{"compound": "Pt3 Rh1 W2", "space_group": "Pmn2_1", "method": "r2SCAN meta-GGA", "density [g/cm³]": 19.50, "energy above competing phases [meV/atom]": 72, "cohesive energy [eV/atom]": 6.67, "states at Fermi level [per eV per atom]": 0.75}